Formula & Symmetry & Case & Functional & Remark & Result \\
\hline
orthorhombic Pt10Zn3Sn3 & Amm2 & (100)-plane biaxial strain: -2.4% & PBEsol & - & longest distance from Zn to its first shell of neighbours 3.115 Å; strain normal to the (100) plane 3.129 % \\
monoclinic Pb4Zn2SeTe5 & Pm & (010)-plane biaxial strain: -0.8% & PBE & - & longest distance from Zn to its first shell of neighbours 2.733 Å; strain normal to the (010) plane 0.430 % \\
orthorhombic ZnGeN2 & Pna21 & +1.2% biaxial strain in the (001) plane & PBE & - & longest distance from Zn to its first shell of neighbours 2.094 Å; strain normal to the (001) plane -0.548 % \\
monoclinic Sc3Zn2InO8 & Cm & (010)-plane biaxial strain: +0.5% & PBE & - & longest distance from Zn to its first shell of neighbours 2.074 Å; strain normal to the (010) plane -0.473 % \\
monoclinic SnZnO2 & Pm & 12 GPa & r2SCAN+D3(BJ) & - & longest distance from Zn to its first shell of neighbours 2.066 Å; change in volume -13.19 % \\
thortveitite-type zinc pyrovanadate & - & (010)-plane biaxial strain: +1% & PBEsol & - & longest distance from Zn to its first shell of neighbours 2.306 Å; strain normal to the (010) plane -1.244 % \\
orthorhombic CdZn2O3 & Imm2 & (001)-plane biaxial strain: +3% & PBEsol & - & longest distance from Zn to its first shell of neighbours 1.994 Å; strain normal to the (001) plane -5.079 % \\
monoclinic CdZnGa4O8 & C2/m & (001)-plane biaxial strain: +0.5% & PBE & - & longest distance from Zn to its first shell of neighbours 2.195 Å; strain normal to the (001) plane -0.390 % \\
orthorhombic Nd2Zn3Tl3 & Pmmm & (010)-plane biaxial strain: +0.8% & PBE & - & longest distance from Zn to its first shell of neighbours 3.419 Å; strain normal to the (010) plane -0.916 % \\
Mg2Zn3O5 & Cm & +1.5% uniaxial strain along [100] & LDA & - & longest distance from Zn to its first shell of neighbours 1.964 Å; mean transverse strain -0.466 % \\
orthorhombic zinc silicon nitride & Pna21 & -1.5% uniaxial strain parallel to [100] & PBEsol & - & longest distance from Zn to its first shell of neighbours 2.040 Å; mean transverse strain 0.372 % \\
orthorhombic SrPtZn & Ima2 & (001)-plane biaxial strain: -0.8% & PBE & - & longest distance from Zn to its first shell of neighbours 2.755 Å; strain normal to the (001) plane 0.713 % \\
monoclinic Mg3ZnO4 & C2/m & (001)-plane biaxial strain: -1.2% & PBEsol & - & longest distance from Zn to its first shell of neighbours 2.152 Å; strain normal to the (001) plane 0.816 % \\
orthorhombic BeZn2 & Amm2 & (100)-plane biaxial strain: +0.5% & PBE & - & longest distance from Zn to its first shell of neighbours 2.904 Å; strain normal to the (100) plane -0.303 % \\
orthorhombic Mg5ZnO6 & Cmmm & (001)-plane biaxial strain: -0.5% & PBEsol & - & longest distance from Zn to its first shell of neighbours 2.129 Å; strain normal to the (001) plane 0.357 % \\
triclinic H2ZnSO5 & P-1 & (100)-plane biaxial strain: -1.2% & r²SCAN & - & longest distance from Zn to its first shell of neighbours 2.204 Å; strain normal to the (100) plane 0.912 % \\
monoclinic MgZnW2O8 & P2 & +1.2% uniaxial strain parallel to [001] & PBEsol & - & longest distance from Zn to its first shell of neighbours 2.179 Å; mean transverse strain -0.376 % \\
monoclinic MgZn2O3 & Cm & -1% uniaxial strain parallel to [010] & PBE & - & longest distance from Zn to its first shell of neighbours 2.020 Å; mean transverse strain 0.346 % \\
monoclinic MgZnO2 & Cm & +1.5% uniaxial strain parallel to [001] & PBE & - & longest distance from Zn to its first shell of neighbours 2.029 Å; mean transverse strain -0.499 % \\
triclinic Zn4Sn2SiGeN8 & P1 & (001)-plane biaxial strain: -3% & PBE & - & longest distance from Zn to its first shell of neighbours 2.131 Å; strain normal to the (001) plane 2.503 % \\
Zn2GaAl3O8 & Cm & +2% uniaxial strain along [010] & PBEsol & - & longest distance from Zn to its first shell of neighbours 1.960 Å; mean transverse strain -0.714 % \\
orthorhombic CdZn3O4 & Amm2 & (001)-plane biaxial strain: +0.5% & PBE & - & longest distance from Zn to its first shell of neighbours 2.064 Å; strain normal to the (001) plane -0.768 % \\
EuZnAlP2 & P21/m & +1.5% uniaxial strain along [010] & PBE & - & longest distance from Zn to its first shell of neighbours 2.552 Å; mean transverse strain -0.436 % \\
monoclinic Mg6ZnO7 & C2/m & (100)-plane biaxial strain: -1% & PBEsol & - & longest distance from Zn to its first shell of neighbours 2.133 Å; strain normal to the (100) plane 0.468 % \\
monoclinic ZnGeO2 & C2/m & 6 GPa & rev-vdW-DF2 & - & longest distance from Zn to its first shell of neighbours 2.218 Å; change in volume -6.282 % \\
monoclinic MgCd3Zn3O7 & Cm & +1.6% uniaxial strain parallel to [001] & PBE & - & longest distance from Zn to its first shell of neighbours 2.035 Å; mean transverse strain -0.499 % \\
monoclinic ZnCdBi4O12 & Pm & (100)-plane biaxial strain: +1.6% & PBE & - & longest distance from Zn to its first shell of neighbours 2.272 Å; strain normal to the (100) plane -1.258 % \\
orthorhombic CdZn3Se4 & Pmm2 & (100)-plane biaxial strain: +3.6% & PBE & - & longest distance from Zn to its first shell of neighbours 2.572 Å; strain normal to the (100) plane -2.420 % \\
Cu3Zn2Al5 & Cm & -2.4% uniaxial strain along [001] & PBEsol & - & longest distance from Zn to its first shell of neighbours 2.745 Å; mean transverse strain 0.847 % \\
monoclinic ZnV2O6 (zinc metavanadate) & C2 & (001) plane strained biaxially by +2.25%, remaining dimensions unchanged & PBEsol & doubtful & longest distance from Zn to its first shell of neighbours 1.959 Å \\
orthorhombic CdZnTe2 & Pmn21 & (001)-plane biaxial strain: -1% & r²SCAN & - & longest distance from Zn to its first shell of neighbours 2.678 Å; strain normal to the (001) plane 0.645 % \\
orthorhombic ZnB4Ge & Pmmm & - & PBEsol & - & longest distance from Zn to its first shell of neighbours 2.489 Å \\